Calculated properties

Crystal	Space group	Case	Method	Remark	Result
hexagonal AlTaHf	No. 194	at the lattice parameters of HfZrAl	LDA	doubtful	density of states within about 0.2 eV of the Fermi energy 0.462 states/eV per atom
monoclinic As₂SSe₂	No. 12	P = 2 GPa	r2SCAN+D3(BJ)	doubtful	energy at which optical absorption first reaches 10 per micrometre 1.219 eV; extinction coefficient at 589 nm 2.055
Ta3O8	Pmma	+1.5% uniaxial strain along [010], other dimensions held	r²SCAN	-	density of states within about 0.4 eV of the Fermi energy 0.427 states/eV per atom; energy difference ΔE with respect to the unstrained lattice 5.830 meV/atom; uniaxial stress σ (positive in tension) 9.039 GPa
monoclinic V₂NiMnO₇	No. 5	uniaxial strain ε = -1.5% along [001]	r2SCAN+rVV10	not the ground state	maximum atom-resolved spin moment 4.149 μB
rhombohedral Ni₃Co₃Fe	No. 160	-	MACE-MPA-0 (machine-learned potential)	-	ΔEf 0.02 eV atom⁻¹
rhombohedral GaIn₃TeSe₃	No. 160	uniaxial strain ε = -0.8% along [112̄0]	HSE06+D3	-	calculated band gap Eg 0.93 eV
SnGeSi6	C2	C2 order	LDA	doubtful: it includes the strain energy of another functional's geometry	ΔEf 0.06 eV atom⁻¹
Pb2CdSnSe2S2	Pm	+1.6% biaxial strain in the (100) plane	SOGGA11	-	average volume per atom 25.3 Å^3/atom
HgCdSTe	R3m	-1% biaxial strain in the (0001) plane	PET-OMat-S (machine-learned potential)	without LO-TO splitting	highest phonon wavenumber at q = 0 (without LO–TO splitting) 243 cm^-1
orthorhombic BeCs₂Si	No. 63	-	GGA-PBEsol	-	calculated minimum vertical band gap 0.741 eV
orthorhombic Cu₂CaO₃	No. 65	-	MACE-MPA-0 (machine-learned potential)	-	lowest ω_opt(Γ) (< 0 if imaginary) 23.18 cm^-1
C5H8Se3	C2/c	-	HSE06+D3	-	calculated band gap Eg 2.68 eV